Computed values

## V_O near the interface of HfO2/SiO2 on Si0.75Ge0.25(001) pseudomorphically strained to Si, 2.6 Å into the amorphous SiO2 from interface 1, the upper (001) face of Si0.75Ge0.25 against SiO2, total charge 0, reaction: among the atoms of Si-Si + H2O, a step that breaks Si-H and O-H and forms Si-H and O-H
DFT (r2SCAN) results
remark: one path at one site in one model; a more direct path may be much lower; only H's modes are counted; not checked against measurements
ΔE_ZPE‡ (forward, H): 0.006 eV
zero-point vibrational energy (ZPVE) correction to the forward barrier height, deuterium case: 0.004 eV
ZPE(transition state) − ZPE(final state) for hydrogen: 0.017 eV
zero-point correction to the reverse barrier with deuterium: 0.012 eV
ZPE correction to the reaction energy (H): -0.011 eV
zero-point vibrational energy (ZPVE) correction to the energy of reaction, deuterium case: -0.007 eV

## an O vacancy near the interface of amorphous Hf0.5Zr0.5O2 on amorphous SiO2, 0.3 Å into the amorphous Hf0.5Zr0.5O2 from interface 1, total charge 0, reaction: the O vacancy + H2 → 2 H on its cations
DFT (r2SCAN) results
remark: one path at one site in one model; the H2 is bound to the site; the reactants have a lower arrangement; only H's modes are counted; not checked against measurements
ΔE_ZPE‡ (forward, H): -0.080 eV
zero-point vibrational energy (ZPVE) correction to the forward barrier height, deuterium case: -0.057 eV
ZPE(transition state) − ZPE(final state) for hydrogen: -0.069 eV
zero-point correction to the reverse barrier with deuterium: -0.049 eV
ZPE correction to the reaction energy (H): -0.011 eV
zero-point vibrational energy (ZPVE) correction to the energy of reaction, deuterium case: -0.008 eV

## O vacancy near the interface of SiO2 on Si0.5Ge0.5(001) strained to Si, 2.0 Å into the amorphous SiO2 from interface 1, total charge +1, reaction: among the atoms of Si-H-Si, a step that breaks Si-H and forms Si-Si and O-H
DFT (r2SCAN) results
remark: one path at one site in one model; a more direct path may be much lower; the products have a lower arrangement; only H's modes are counted; not checked against measurements
ΔE_ZPE‡ (forward, H): -0.077 eV
zero-point vibrational energy (ZPVE) correction to the forward barrier height, deuterium case: -0.054 eV
ZPE(transition state) − ZPE(final state) for hydrogen: -0.171 eV
zero-point correction to the reverse barrier with deuterium: -0.121 eV
ZPE correction to the reaction energy (H): 0.095 eV
zero-point vibrational energy (ZPVE) correction to the energy of reaction, deuterium case: 0.067 eV